MACE-MPA-0 (machine-learned potential) run on WMo3Se8 [Imm2], neutral Mo interstitial, 24-atom cell, from the pure elements (remark: doubtful: it includes the strain energy of another functional's geometry) finished: formation energy E_f = 2.35 eV
DFT (PBEsol) run on tetragonal Zn2PAt [I-42d] (remark: doubtful) finished: static k value = 13.7
HSE06 hybrid DFT run on SnGe6STe6 [Cm] finished: theoretical maximum bandgap in the neighbourhood of the Fermi energy = 0.712 eV, theoretical occupied-unoccupied gap = 0.712 eV
DFT-LDA run on monoclinic CoTeI [C2/m], two-dimensional crystal, thickness 1 layer finished: energy of cleavage = 0.21 J/m²
r2SCAN meta-GGA run on triclinic Au8ZnAl2 [P-1] finished: formation energy per atom = -0.23 eV atom⁻¹
rev-vdW-DF2 run on monoclinic In2B2Sb3As [Cm] finished: average DOS within approximately ±0.4 eV of the Fermi level = 0.239 states/eV per atom
HSE06 hybrid DFT run on BiSeO [I4/mmm] finished: theoretical maximum bandgap in the neighbourhood of the Fermi energy = 1.067 eV, theoretical occupied-unoccupied gap = 1.067 eV
TM run on orthorhombic strontium arsenide [Immm], (010) surface, d_slab = 11.9 Å (remark: doubtful: it includes the strain energy of another functional's geometry) finished: E_surf = 0.47 J/m²
mBEEF run on Heusler ScPd2Al, (110) surface, d_slab = 4.5 Å finished: theoretical VBM–CBM gap = 0.00 eV
vdW-DF3-opt2 run on rhombohedral Ca3GeN3 [R-3] finished: V/N = 16.0 A^3/atom
r2SCAN meta-GGA run on hexagonal pentatitanium trisilicide, substitutional tungsten on the silicon site, 1 of 12 replaced finished: average DOS within approximately ±0.4 eV of the Fermi level = 0.722 states/eV per atom
HSE06 hybrid DFT run on rhombohedral Y2Rh3Au [R-3m], neutral antisite yttrium on the rhodium sublattice, 24-site supercell finished: average DOS within approximately ±0.4 eV of the Fermi level = 0.584 states/eV per atom
HSE06 hybrid DFT run on Sc2C [R-3m], (10-11) surface, 14.1 Å film finished: average DOS within approximately ±0.2 eV of the Fermi level = 0.590 states/eV per atom
r2SCAN+rVV10 run on Cu2ZnAl2 [Pmmn], (100) surface, 4.1 Å film finished: E_surf = 1.50 J/m²
HSE12 run on rhombohedral NiCuSn6 [R-3] finished: average DOS within approximately ±0.4 eV of the Fermi level = 0.343 states/eV per atom
DFT (PBEsol) run on tetragonal RuCo2Ni2Al5 [P4mm], (110) surface, d_slab = 8.2 Å (remark: doubtful: the cells may be in different spin or electronic states, so their differences needn't come from the stated change) finished: electron spin polarization in an energy window around EF = 0.36 %
DFT (PBEsol) run on rhombohedral Ti2Cr2C3N [R-3m], neutral titanium vacancy, 32-site supercell finished: average DOS within approximately ±0.4 eV of the Fermi level = 0.513 states/eV per atom, electron spin polarization in an energy window around EF = 11.27 %, total spin moment per cell = 4.387 μB, largest atomic spin magnetic moment = 0.720 μB
DFT (PBEsol) run on monoclinic Pt2AgS4 [P2/m], substitutional arsenic on the sulfur site (next to 2 Ag and 2 Pt), 1 of 16 replaced (remark: doubtful: the moment doesn't fit the electron count, so bands are partly filled on this k-mesh) finished: total spin moment per cell = 0.775 μB, largest atomic spin magnetic moment = 0.207 μB
DFT (PBEsol) run on Fe2Pd3Ni3 [Pmmm] finished: lattice parameter a = 3.635 Å, lattice parameter b = 3.707 Å, unit-cell parameter c = 7.346 Å
r2SCAN meta-GGA run on hexagonal Rb2NaAs [P63/mmc], (11-20) surface, d_slab = 10.8 Å finished: E_vac − E_CBM = 2.22 eV
vdW-DF-cx run on tetragonal zinc aluminum telluride [P-42m], substitutional nickel on the aluminum site, 1 of 8 replaced (remark: doubtful: it includes the strain energy of another functional's geometry) finished: ΔE_sub = 2.19 eV
r2SCAN-L run on tetragonal HfNiAl5 [P4/mmm], substitutional scandium on the hafnium site, 1 of 4 replaced finished: average DOS within approximately ±0.4 eV of the Fermi level = 0.347 states/eV per atom
TM run on tetragonal YAuGa6 [P4/mmm] finished: average DOS within approximately ±0.4 eV of the Fermi level = 0.257 states/eV per atom
HISS run on rhombohedral Hf2AlN [R-3m], (11-20) surface, d_slab = 9.5 Å finished: average DOS within approximately ±0.2 eV of the Fermi level = 0.301 states/eV per atom